With HSE06, we obtain for the C interstitial near the SiO2/4H-SiC(11-20) interface (0.9 Å into the amorphous SiO2 from interface 1, bonded to 1 C + 1 O at charge +2, bonded to 1 O at charge -2) (remark: one site in one model; a metastable level; includes a wider rearrangement of the stack; this method missed its lab check; includes rebonding) an optical transition level for charge +2 → +1 above EV of 4H-SiC of 2.75 eV, a Franck-Condon relaxation energy in charge state +1 after the vertical transition from +2 of 1.88 eV and a ΔQ between the relaxed geometries of charge states +2 and +1 of 6.3 amu^½ Å.
Calculations on a boron–nitrogen divacancy (VB–VN) in h-boron nitride (P6_3/mmc) (measured host lattice constants, roughly C2v-symmetric defect with q = -1 and spin quantum number 1/2) with HSE06 yield a total net spin on boron atoms of 0.02 electrons and a total net spin on nitrogen atoms of 0.99 electrons.
Calculations on gaseous GeH3(SH) (name: (sulfanyl)germane) with B2GP-PLYP-D3(BJ)//ωB97X-D3(BJ) (remark: not checked against measurements; the ion is at best metastable) yield an adiabatic electron affinity of -0.21 eV and a VDE (anion) of 1.42 eV.
Calculations on the gas-phase dissociative ionization e⁻ + SiCl2(NMe2) → SiCl2⁺ + NMe2 + 2 e⁻ with r2SCAN-D4//ωB97X-D3(BJ) (remark: not checked against measurements) yield a thermochemical threshold at 0 K of 11.66 eV.
Calculations on the gas-phase dissociative ionization e⁻ + SiMe3(OCH2CF3) → SiMe2(OCH2CF3)⁺ (rearranged) + CH3 + 2 e⁻ with B2GP-PLYP-D3(BJ)//ωB97X-D3(BJ) (remark: not checked against measurements) yield a thermochemical threshold at 0 K of 9.87 eV.
Calculations on the reaction H2* + Br* → HBr* + H* on Al-terminated Al3Ti(110) with rev-vdW-DF2 (remark: not checked against measurements) yield a ΔrE for separately adsorbed species of 1.16 eV.
With scalar-relativistic r2SCAN, we obtain for an isolated system of one neutral magnesium atom and one neutral gold atom (lowest potential curve found, separated-atom asymptote set to zero) (remark: not checked against measurements) an interaction potential at an internuclear distance of 1.2 Å of 48.11 eV, an interaction potential at an internuclear distance of 1.3 Å of 30.67 eV, an interaction potential at an internuclear distance of 1.4 Å of 19.39 eV, an interaction potential at an internuclear distance of 1.5 Å of 12.00 eV, an interaction potential at an internuclear distance of 1.6 Å of 7.088 eV and an interaction potential at an internuclear distance of 1.8 Å of 1.584 eV.
With HSE06 on r2SCAN geometries, we obtain for an O atom (bonded to 1 In and 3 Zn; 3.35 Å from the defect) at an O vacancy (charge +2; the missing O was bonded to 1 In, 1 Ga and 2 Zn; nearest metals Zn at 1.7 Å, Zn at 2.1 Å, Ga at 2.3 Å, In at 2.7 Å and Zn at 3.1 Å) in a-InGaZnO (In:Ga:Zn = 1:1:4) (remark: such values missed their lab check; a learned potential made the glass) a C_Q(¹⁷O) of -2.20 MHz.
With LDA, we obtain for tetragonal HfO2 (P42/nmc) whose O sites are 3.12% vacant, uncompensated (Hf32O62 supercell in its lowest-energy orientation, clamped to the 0% biaxially strained (001) plane of the polar phase) (remark: the same calculation in r2SCAN+rVV10 missed its lab check; functionals disagree widely) a mean static dielectric constant at fixed strain of 67.4, a static κ normal to the film at fixed strain, in-plane fourfold axis of 93.1, a lowest principal static dielectric constant at constant strain of 18.4, a middle eigenvalue of the static dielectric tensor at fixed strain of 80.3 and a largest principal static relative permittivity ε^S of 103.5.
Calculations on aluminum-doped Hf0.5Zr0.5O2 in the polar Pca2_1 phase, Al on 6.25% of cation sites with compensating V_O on 1.56% of O sites ((001) film, +2% biaxial strain, one Hf15Zr15Al2O63 SQS) with GGA-PBEsol (remark: not checked against measurements) yield an a-axis lattice constant of 5.335 Å, a b-axis lattice parameter of 5.115 Å and a c of 4.988 Å.
Calculations on Cl adatom on Rh(211) already carrying 23.4 Si atoms/nm² (1.07 nm² surface supercell) with rev-vdW-DF2 (remark: the surface itself rearranges; the layer rearranges into a lower form than its reference; an adsorbed state may be short-lived; the layer has a lower arrangement that the search missed) yield a closest Cl(ads)–Si(surf) contact of 2.10 Å.
Calculations on an O atom (bonded to 3 In; to 3 In and 1 Ga without the defect; 2.63 Å from the defect) at an O vacancy (charge +2; the missing O was bonded to 1 In, 1 Ga and 1 Zn; nearest metals Zn at 2.2 Å, Ga at 2.5 Å, In at 2.7 Å, Ga at 3.2 Å and In at 3.4 Å) in amorphous InGaZnO4 cooled from the melt at 3 K/ps with LAK on r2SCAN geometries (remark: such values missed their lab check; a learned potential made the glass) yield a C_Q(¹⁷O) of 3.88 MHz.